We ran r2SCAN meta-GGA on AgAu7Pd2Pt (Cm, monoclinic) and found that its volume per atom is 17 Å3/atom.
When neutral S on the Te site (site 4 of 6) in Cd8SSeTe6 (R3m, rhombohedral) (48 atoms per supercell, pure elements as reference) is calculated with r²SCAN+D3(BJ)+SOC (remark: doubtful: it includes the strain energy of another functional's geometry), the E_form is -0.4 eV.
When the AsHf4PSb2 (11-20) surface (P-3m1, trigonal) (9.5 Å thick film) is calculated with HISS (remark: doubtful: it includes the strain energy of another functional's geometry), the surface formation energy is 1.6 J/m².
We ran optPBE-vdW on BaCa2MgO8SiSn (P3, trigonal) (remark: doubtful: the cell and its end members may not have kept one structure) and found that its BaCa2MgSi2O8–BaCa2MgSn2O8 mixing energy (P-3 endmembers as reference) is 29.19 meV per atom.
When a neutral B interstitial in YSc2Zn (P4/mmm) (32-atom cell, from the pure elements) is calculated with HSE06 hybrid DFT (remark: doubtful: it includes the strain energy of another functional's geometry), the E_form is 0.0 eV.
We ran vdW-DF2 on Bi on the Sb site (site 4 of 6) in GaIn5Sb6 (Cm, monoclinic) (1 out of 18) (remark: doubtful: it includes the strain energy of another functional's geometry) and found that its substitution energy is 0.3 eV.
We ran r²SCAN+rVV10 on a neutral Cu vacancy in Ti3Cu (Pm-3n) (32-atom cell) and found that its N(E) within ~0.4 eV of EF is 1.172 states/eV per atom.
We ran DFT (PBEsol) on the BiInSe2 (11-20) surface (R3m, rhombohedral) (4.2 Å thick film) and found that its valence band maximum below the vacuum level is 4.8 eV.